Q: What does DFT-PBEsol give for tetragonal TaTi intermetallic (P4/nmm) (+3% biaxial strain parallel to (100))?
A: The volume is 17.5 Å³/atom.

Task: estimate the DFT (r2SCAN) result for monoclinic ordered LaTa0.5Nb0.5O4 (C2) (+0.8% biaxial strain parallel to (100)) (remark: doubtful).
Answer: hole mass (harmonic mean over directions) 1.852 m_e

Task: estimate the DFT (LDA) result for tetragonal Zn2InSn2 intermetallic (I4/mmm).
Answer: volume 22.1 Å³/atom

Q: What does PET-OMat-S (machine-learned potential) give for tetragonal Rb2FeF5 (rubidium iron fluoride) (P4/mmm) (uniaxial strain ε = -3% along [001])?
A: The energy relative to the unstrained cell is 5.130 meV/atom and the uniaxial stress, positive in tension is -2.712 GPa.